Task: estimate the DFT (r2SCAN) result for rhombohedral BaAg2GeCl6 (space group R3) (remark: doubtful).
Answer: hole effective mass (harmonic mean over directions) 1.772 m₀

Task: estimate the LAK result for tetragonal RhIrBaC2 (space group I-4m2) (on the lattice of BaIrRhB2).
Answer: density of states N(E) averaged over approximately EF ± 0.2 eV 0.235 states/eV per atom

Q: What does hybrid DFT (HSE06) give for monoclinic GaCaH5 (space group P2_1) (+2% biaxial strain in the (001) plane)?
A: The lowest optical phonon frequency at Γ (imaginary shown as negative) is 56.08 cm-1.

Q: What does mBEEF give for Al2NP (space group P3m1) (at 3 GPa)?
A: The volume per atom is 15 A^3/atom.

Q: What does vdW-DF-C09 give for tetragonal Ni6SiGa (space group P4/mmm)?
A: The density of states N(E) averaged over approximately EF ± 0.2 eV is 1.047 states/eV per atom and the largest local magnetic moment (spin contribution) is 0.000 μ_B.

Task: estimate the hybrid DFT (HSE06) result for InB3N4 (space group Cm).
Answer: calculated E_gap 2.0 eV

Task: estimate the DFT-PBEsol result for TaZnAl2 (space group I-4m2) (on the lattice of WZnAl2).
Answer: phonon-induced electrical resistivity parallel to the basal plane at room temperature 13.04 μΩ cm, 300 K lattice-scattering resistivity along c 11.16 μΩ cm, electron-phonon interaction constant lambda 0.210 and conduction-electron mean free path at room temperature 13.12 nm

Q: What does r²SCAN50 give for monoclinic Nb2MnO6 (space group C2/m)?
A: The magnetic moment is 0.6 μ_B/atom.

Task: estimate the DFT (r2SCAN) result for orthorhombic InCuSSe (space group I2_12_12_1) (-1.5% uniaxial strain along [001]).
Answer: lattice parameter a 5.687 Å, cell length b 5.695 Å, lattice parameter c 11.24 Å, mass density 5.279 g/cm3, mean nearest-neighbour distance 2.384 Å and minimum first-shell distance around In 2.515 Å

Task: estimate the PET-MAD-S 1.6 (machine-learned potential) result for trigonal NbTaHfC3 (space group P3m1).
Answer: shear modulus (VRH average) 160.4 GPa, E_VRH 396.2 GPa, stiffness matrix element C11 458.2 GPa, stiffness matrix element C12 131.4 GPa, stiffness matrix element C13 165.3 GPa and stiffness matrix element C33 401.4 GPa

Task: estimate the v2-sregTM result for trigonal ReZrSeTe3 (space group P3m1).
Answer: density of states N(E) averaged over approximately EF ± 0.2 eV 0.607 states/eV per atom

Task: estimate the r²SCAN+D3(BJ) result for monoclinic In4TeSe2S (space group Cm).
Answer: volume per atom 30 A^3/atom

Q: What does vdW-DF give for tetragonal Ir3Ti2La (space group P4/mmm)?
A: The calculated E_gap is 0.0 eV.

Task: estimate the DFT (LDA) result for monoclinic Pt10RhIr (space group C2/m).
Answer: ΔHf 0.0 eV per atom

Task: estimate the r²SCAN+D3(BJ) result for triclinic Hg3As2I2 (space group P-1) (on the lattice of Hg3Sb2I2).
Answer: lowest optical phonon frequency at Γ (imaginary shown as negative) 20.01 cm-1

Q: What does hybrid DFT (HSE06) give for Sr6SSe3Te2 (space group C2/m)?
A: The calculated Eg^dir is 2.808 eV and the hole effective mass (harmonic mean over directions) is 0.442 m₀.